Calculated properties

| formula | space group | case | method | remark | work function [eV] |
|---|---|---|---|---|---|
| LaPTe(010) surface | #62 | 10.1 Å thick layer | LDA | - | 4.19 |
| Na2PtS2 | Immm | (010) surface, 9.9 Å film | LDA | - | 4.95 |
| RhCu<sub>5</sub>(101) surface | #123 | 10.0 Å thick layer | HSE06 | - | 4.45 |
| Mg3Ir2Ag | - | (110) film, about 11 Å thick (on the ordered crystal's own axes), with Cu for the outermost Ag | PBEsol | - | 4.37 |
| Ta<sub>5</sub>Cr(100) surface | #12 | 9.7 Å thick layer | LDA | - | 3.54 |
| Au<sub>3</sub>Ag<sub>6</sub>In<sub>2</sub> | - | film, in (001) orientation,, thickness: approx. 10 Å, indexing: ordered cell, substitution: Co for outermost Ag | HSE06 | doubtful | 4.14 |
| La3Pt2Ge4 | C2/m | (010) surface, 8.7 Å film | r2SCAN+D3(BJ)-ATM | - | 3.68 |
| vanadium(II) sulfide(010) surface | #62 | 4.7 Å thick layer | PBEsol | - | 4.44 |
| TaNiP | Pnma | (010) surface, 7.1 Å film | TM | - | 4.54 |
| MnCoGe(10-10) surface | #194 | 7.0 Å thick layer | LDA | - | 4.87 |
| Ti<sub>4</sub>Co(100) surface | #87 | 7.0 Å thick layer | HSE06 | - | 3.70 |
| B20 PdGa(001) surface | - | 9.8 Å thick layer | r2SCAN+D3(BJ)-ATM | - | 4.47 |
| CrAl3 | - | (0001) film, about 9 Å thick, with Zn for the outermost Al | PBEsol | - | 4.44 |
| MgAg<sub>8</sub>In<sub>2</sub>(001) surface | #12 | 12.6 Å thick layer | r2SCAN | - | 4.13 |
| Mg<sub>4</sub>IrPtSi<sub>2</sub>(11-20) surface | #187 | 10.5 Å thick layer | PBEsol | - | 4.31 |
| MgY<sub>4</sub>In<sub>3</sub>(100) surface | #139 | 7.9 Å thick layer | PBEsol | - | 3.73 |
| RhCu<sub>3</sub>Al<sub>6</sub>(11-20) surface | #156 | 8.3 Å thick layer | r2SCAN+D3(BJ) | - | 4.70 |
| TiNb<sub>2</sub>(001) surface | #139 | 9.6 Å thick layer | optB88-vdW | - | 3.41 |
| ordered Mg<sub>0.5</sub>Zn<sub>0.5</sub>Sc(110) surface | #99 | 4.4 Å thick layer | AM05 | - | 2.54 |
| CrCoP(001) surface | #62 | 13.1 Å thick layer | vdW-DF-C09 | - | 4.22 |
| Mg<sub>4</sub>AgIn<sub>5</sub> | - | film, in (110) orientation,, roughly 9 angstroms thick | PBEsol | - | 4.05 |
| SrScSb | P4/nmm | (100) surface, 11.3 Å film | r2SCAN | - | 3.31 |
| MgScAu<sub>2</sub> | - | film, in (110) orientation,, ≈9 Å thick, Au → Ag substitution at the outermost Au sites | mBEEF | - | 3.85 |
| Fe<sub>5</sub>Ni<sub>6</sub>Ge | - | film, in (001) orientation,, thickness: approx. 10 Å, indexing: ordered cell, substitution: Cr for outermost Fe | PBEsol | - | 4.53 |